| crystal | symmetry | system | functional | remark | result | observed |
|---|---|---|---|---|---|---|
| hexagonal TaAu3 | P6_3/mmc, hexagonal | fixed TaRh3 cell | r2SCAN | - | average nearest-neighbor distance ⟨d_NN⟩ 2.709 Å; ⟨d⟩ from the Au site to its 12 NNs 2.734 Å | - |
| Nb3Ni2 | I4/mmm | - | r2SCAN+rVV10 | - | density of states within about 0.2 eV of the Fermi energy 0.891 states/eV per atom | - |
| monoclinic Sc2InAlN4 | C2/m, monoclinic | - | HSE06 | - | computed direct gap E_g,dir 2.945 eV | - |
| monoclinic Ba2Cu2Cd2S5 | C2/m, monoclinic | -1% strain applied along the [001] axis | PBEsol | - | lowest Γ-point phonon frequency excluding acoustic modes (imaginary reported as negative) 36.38 1/cm | - |
| trigonal MgTlBiCl6 | P312, trigonal | (11-20) in-plane biaxial strain of -2.4% | PBEsol | - | V/N 29.6 Å3/atom | - |
| ZnHg3Te4 | P-43m | - | LDA | without LO-TO splitting | highest-frequency Γ mode without LO–TO splitting 174 1/cm | - |
| monoclinic Sc3Se2S2 | C2/m, monoclinic | (001) in-plane biaxial strain of +1% | MACE-MPA-0 (machine-learned potential) | - | elastic strain energy 1.822 meV/atom; mean in-plane stress (negative in compression) 1.336 GPa | - |
| rhombohedral In4AlAs4Sb | R3m, rhombohedral | - | PET-MAD-S 1.6 (machine-learned potential) | - | lowest Γ-point phonon frequency excluding acoustic modes (imaginary reported as negative) 30.38 1/cm | - |
| Ca2PSb2 | Immm | - | HSE06 | - | density of states within about 0.2 eV of the Fermi energy 0.202 states/eV per atom | - |
| monoclinic BeCu2Br3Cl | Cm, monoclinic | - | PBEsol | - | harmonic average of the effective mass of holes over crystal directions 1.204 m0; G_Hill 13.57 GPa; polycrystalline Young's modulus (Hill) 35.45 GPa; Γ-point frequency of the computational cell's topmost phonon branch 522.6 1/cm; mixing energy relative to BeCu2Cl4 and BeCu2Br4 in the I-42m structure 2.471 meV/atom; isotropic Poisson ratio (VRH) 0.306 | - |
| cubic ScCu4In | F-43m, cubic | +2.4% strain along [001], no Poisson relaxation | PBEsol | without LO-TO splitting | highest-frequency Γ mode without LO–TO splitting 299 1/cm | - |
| cubic Ti6Al2C | Fm-3m, cubic | - | MACE-MPA-0 (machine-learned potential) | - | G_Hill 53.68 GPa; polycrystalline Young's modulus (Hill) 143.3 GPa; c11 174.0 GPa; c12 130.3 GPa; c44 96.37 GPa; isotropic Poisson ratio (VRH) 0.335 | - |
| tetragonal LiGaTe2 | P-4m2, tetragonal | - | PBEsol | doubtful | electron band mass 0.12 m0 | - |
| cubic Mn3Rh | Pm-3m, cubic | (001) in-plane biaxial strain of +2.25% | PBEsol | doubtful | net spin moment 0.36 μ_B/atom | - |
| tetragonal KHS | I4/m, tetragonal | - | PBEsol | - | V/N 19.6 Å3/atom | - |
| tetragonal BiInO2S | P4mm, tetragonal | - | PBEsol | - | c33 129.8 GPa; c44 12.57 GPa; isotropic Poisson ratio (VRH) 0.360; isotropic aggregate V_P 4.282 km s⁻¹; transverse elastic wave velocity in the polycrystal 2.002 km s⁻¹; Θ_D (elastic) 255.3 K | - |
| tetragonal TaNbCu3Al3 | P4mm, tetragonal | (001) in-plane biaxial strain of -1.5% | HSE06 | - | V/N 14.6 Å3/atom | - |
| rhombohedral Sn2Se3 | R-3m, rhombohedral | - | rVV10 | without LO-TO splitting | highest-frequency Γ mode without LO–TO splitting 188 1/cm | - |
| tetragonal WTi5C3N3 | P4mm, tetragonal | - | LDA | - | formation enthalpy -1.38 eV per atom | - |
| monoclinic La4AlGa3 | Cm, monoclinic | (001) in-plane biaxial strain of +1% | HSE06 | - | density of states within about 0.2 eV of the Fermi energy 0.630 states/eV per atom; elastic strain energy 1.491 meV/atom; mean in-plane stress (negative in compression) 0.892 GPa | - |
| Zn4AsPN6 | Cm | - | PBEsol+D3(BJ) | - | V/N 10.8 Å3/atom | - |
| tetragonal Sc3PdN | I4/mcm, tetragonal | - | r2SCAN | - | density of states within about 0.2 eV of the Fermi energy 0.976 states/eV per atom | - |
| KAlO2 | Pna21 | - | HSE06 | - | formation enthalpy -2.64 eV per atom | KAlO2 (Pbca): formation enthalpy -1141 kJ/mol (298 K) |
| trigonal LiPd2Cu9 | P-3m1, trigonal | - | PBEsol | - | V/N 12.0 Å3/atom | - |